Computed values

a ferroelectric o-phase (Pca21) Hf0.5Zr0.5O2 (001) layer between two grounded Mo (110) contacts (8-cation-plane ordered-alloy film, bcc Mo electrodes strained to the film's in-plane lattice, abrupt monodomain model, P referenced to cubic fluorite, top electrode's interfacial plane replaced by Al, polarization directed away from the top interface) was studied in r2SCAN+rVV10 (remark: not checked against measurements; an electrode reconstructed), where its n-type barrier-height shift at the top interface compared with the unmodified one equals -0.29 eV.